- InGaAlP3 (P3m1), +2.4% uniaxial strain along [0001], other dimensions held: r2SCAN+D3(BJ) hole mass (harmonic mean over directions) 0.272 m_e, energy relative to the unstrained cell 6.281 meV/atom, uniaxial stress, positive in tension 3.911 GPa